DFT results

1. free-standing slab model of the anatase (I41/amd) TiO₂ (100) surface containing 8 cation layers, 2×1 surface supercell (72 Å²), each surface carrying 4 substitutional NH on O sites: PBEsol on r²SCAN+rVV10 geometries (remark: not checked against measurements; these methods wrongly put other TiO2 phases below rutile) energy relative to the bulk rutile (P42/mnm) phase and free NH3 and H2O at 0 K 348.9 meV per cation, energy of the crystal that it was cut from relative to the bulk rutile (P42/mnm) phase -63.4 meV per cation